crystal	space group	system	functional	result
Nb6Ti3Zr6NaN12S6	P-62m	-	DFT (r2SCAN)	total magnetic moment per atom 0.00 μB per atom
VWHg	Pbcm	-	DFT (r2SCAN)	bulk modulus B 140 GPa
potassium gallium telluride KGaTe2	I4/mcm	temperature: 300	DFT (r2SCAN)	c-axis lattice thermal conductivity at 300 K from the Boltzmann transport equation with r2SCAN 3.47 W m⁻¹ K⁻¹
lithium rhenium nitride LiReN2	P63/mmc	-	DFT (r2SCAN)	ΔE_f -0.67 eV per atom
silver niobium oxide Ag3Nb4O12	R3	-	DFT (r2SCAN)	ΔE_f -2.16 eV per atom
Pd-Be-Al compound Pd9Be7Al2	Cmmm	-	DFT (r2SCAN)	shear modulus 57 GPa; E 156 GPa
RhNbO4	P-421m	-	DFT (r2SCAN)	mass per unit volume 6.43 g/cm³; energy above the convex hull of competing phases -25 meV per atom; cohesive energy 5.93 eV per atom
Pd-Cu-Au compound PdCuAu3	Cm	-	DFT (r2SCAN)	total magnetic moment per atom 0.00 μB per atom